GGA-PBEsol run on YSc2Pd4In (R-3m), Hf substituting for Y, 1 in 4 finished: substitutional energy = 0.06 eV
PET-OMAD-S (machine-learned potential) run on Ga4Al3AsSb6 (Cm), Si_Ga defect (site 3 of 4), on 1 of 12 sublattice sites finished: substitutional energy = 0.71 eV
PET-OMat-S (machine-learned potential) run on CuHgF5 (C2/m), Al substituting for Hg, 1 in 4 finished: substitutional energy = -8.27 eV
GGA-PBEsol run on Mg2AgInSe4 (I-42m), Ga_In defect, on 1 of 5 sublattice sites finished: substitutional energy = -0.15 eV
LDA run on GaAlO3 (Cm), Cl_O defect (site 1 of 9), on 1 of 27 sublattice sites (remark: doubtful: it includes the strain energy of another functional's geometry) finished: substitutional energy = 8.14 eV
N12 run on Hf2TiCrN4 (I-4m2), W_Cr defect, on 1 of 4 sublattice sites (remark: doubtful: it includes the strain energy of another functional's geometry) finished: substitutional energy = 0.72 eV
GGA-PBEsol run on Ca2PbBr6, Se substituting for Br (next to 1 Ca and 2 Pb) in a sheet, 1 in 18 finished: substitutional energy = 2.48 eV
PET-OMat-S (machine-learned potential) run on Co2Al5 (P63/mmc), Cd_Al defect (next to 10 Al and 3 Co), on 1 of 20 sublattice sites finished: substitutional energy = 1.06 eV
GGA-PBEsol run on Sc4GeTe3 (Cmmm), As_Ge defect, on 1 of 4 sublattice sites finished: substitutional energy = -0.92 eV
PET-MAD-S 1.6 (machine-learned potential) run on TaNbSi (Fmmm), Zr substituting for Ta, 1 in 12 finished: substitutional energy = -0.14 eV
r²SCAN-L run on TaTe4 (C2/c), Rh_Ta defect, on 1 of 6 sublattice sites (remark: doubtful: it includes the strain energy of another functional's geometry) finished: substitutional energy = 1.98 eV
SevenNet-0 (machine-learned potential) run on VMnFeAl (F-43m), Sn_Al defect, on 1 of 8 sublattice sites finished: substitutional energy = 1.33 eV
GGA-PBEsol run on Ta3Mo2 (R-3m), Zr_Ta defect (next to 7 Mo and 7 Ta), on 1 of 21 sublattice sites finished: substitutional energy = 0.54 eV
OFR2 run on TiNbCo4Al2 (P-4m2), Ag_Ti defect, on 1 of 4 sublattice sites (remark: doubtful: it includes the strain energy of another functional's geometry) finished: substitutional energy = 1.37 eV
r²SCAN run on TiPtSi (Pnma), Zr_Ti defect, on 1 of 8 sublattice sites finished: substitutional energy = -0.34 eV
r²SCAN run on HfNi2ZnAl4 (I4/mmm), Ti_Hf defect, on 1 of 4 sublattice sites finished: substitutional energy = 0.09 eV
HSE run on Sr3Sn2O7 (Cmcm), H_O defect (site 1 of 4), on 1 of 28 sublattice sites (remark: doubtful: it includes the strain energy of another functional's geometry) finished: substitutional energy = 4.83 eV
r²SCAN run on Ti6MnIn2 (P-62m), Zn_In defect, on 1 of 6 sublattice sites finished: substitutional energy = 0.47 eV
HSE run on chalcopyrite CuInTe2, Cd_In defect, on 1 of 8 sublattice sites (remark: doubtful: it includes the strain energy of another functional's geometry) finished: substitutional energy = 0.56 eV
r²SCAN+rVV10 run on 1T-TiS2 (P-3m1), Ni_Ti defect, on 1 of 9 sublattice sites finished: substitutional energy = 4.31 eV
MACE-MPA-0 (machine-learned potential) run on Ca3ZnAl3Ge2 (P31m), As substituting for Ge, 1 in 6 finished: substitutional energy = -0.71 eV
r²SCAN+rVV10 run on Au, Y_Au defect, on 1 of 27 sublattice sites (remark: doubtful) finished: substitutional energy = -2.41 eV
r²SCAN+rVV10 run on β-ZrSi (Cmcm), Ni_Si defect, on 1 of 12 sublattice sites finished: substitutional energy = 0.76 eV
r²SCAN run on SnGe11 (R3), N_Ge defect (site 2 of 7), on 1 of 44 sublattice sites finished: substitutional energy = 2.67 eV